DFT results

CdGaSbSe (R3m) was studied in r2SCAN+rVV10, where its average phonon frequency of the Cd atoms equals 97 cm⁻¹, its average phonon frequency of the Ga atoms equals 167 cm⁻¹, its average phonon frequency of the Sb atoms equals 130 cm⁻¹ and its average phonon frequency of the Se atoms equals 149 cm⁻¹.

Within r2SCAN, Ba<sub>3</sub>Al<sub>5</sub> (P6<sub>3</sub>/mmc) is found to have an average phonon frequency of the Ba atoms of 73 cm⁻¹ and an average phonon frequency of the Al atoms of 197 cm⁻¹.

orthorhombic GeS was studied in r2SCAN+rVV10, where its average phonon frequency of the Ge atoms equals 136 cm⁻¹ and its average phonon frequency of the S atoms equals 230 cm⁻¹.

CsNi(CN)<sub>2</sub>Cl (I4/mmm) was studied in r2SCAN, where its average phonon frequency of the Cs atoms equals 46 cm⁻¹, its average phonon frequency of the Ni atoms equals 229 cm⁻¹, its average phonon frequency of the C atoms equals 717 cm⁻¹, its average phonon frequency of the N atoms equals 576 cm⁻¹ and its average phonon frequency of the Cl atoms equals 135 cm⁻¹.

Within r2SCAN+U, Mg<sub>2</sub>Co<sub>3</sub>O<sub>8</sub> (P6<sub>3</sub>mc) is found to have an average phonon frequency of the Mg atoms of 342 cm⁻¹, an average phonon frequency of the Co atoms of 358 cm⁻¹ and an average phonon frequency of the O atoms of 506 cm⁻¹.

Hf<sub>3</sub>Ni<sub>2</sub>Si<sub>3</sub> (Cmcm) was studied in r2SCAN, where its average phonon frequency of the Hf atoms equals 126 cm⁻¹, its average phonon frequency of the Ni atoms equals 193 cm⁻¹ and its average phonon frequency of the Si atoms equals 341 cm⁻¹.

Within r2SCAN, Sr4ZrN4 (P-1) is found to have an average phonon frequency of the Sr atoms of 132 cm⁻¹, an average phonon frequency of the Zr atoms of 231 cm⁻¹ and an average phonon frequency of the N atoms of 374 cm⁻¹.

In<sub>3</sub>GaSb<sub>4</sub> (I-42m) was studied in r2SCAN+rVV10, where its mean phonon frequency equals 125 cm⁻¹, its first-moment Debye temperature equals 239 K, its largest gap in the phonon spectrum equals 14 cm⁻¹, its vibrational energy at 0 K equals 23.2 meV atom⁻¹ and its constant-volume specific heat capacity at 298 K equals 0.213 kJ/(kg K).

Within r2SCAN+rVV10, β-BiKP2Se6 is found to have an average phonon frequency of the K atoms of 105 cm⁻¹, an average phonon frequency of the Bi atoms of 62 cm⁻¹, an average phonon frequency of the P atoms of 375 cm⁻¹ and an average phonon frequency of the Se atoms of 131 cm⁻¹.

SrCuP<sub>2</sub>O<sub>7</sub> (P2<sub>1</sub>/c) was studied in r2SCAN, where its average phonon frequency of the Sr atoms equals 129 cm⁻¹, its average phonon frequency of the Cu atoms equals 201 cm⁻¹, its average phonon frequency of the P atoms equals 638 cm⁻¹ and its average phonon frequency of the O atoms equals 518 cm⁻¹.

Within r2SCAN+rVV10, BiTaF8 (P21/m) is found to have an average phonon frequency of the Bi atoms of 105 cm⁻¹, an average phonon frequency of the Ta atoms of 179 cm⁻¹ and an average phonon frequency of the F atoms of 299 cm⁻¹.

NiRuSe<sub>4</sub> (P2<sub>1</sub>/c) was studied in r2SCAN, where its average phonon frequency of the Ni atoms equals 161 cm⁻¹, its average phonon frequency of the Ru atoms equals 199 cm⁻¹ and its average phonon frequency of the Se atoms equals 184 cm⁻¹.